Computed values

Calculations on [Cu(HS)(H₂O)₄]⁺(aq) (square pyramidal, doublet; ligand, in any protonation state: sulfide) with ωB97M-V/SMD//B3LYP-D4 with no outer waters yield a Wiberg bond order from Cu to HS of 0.51, a lowest Wiberg index between copper and an aqua ligand of 0.07 and a WBI_max(Cu–OH₂) of 0.16.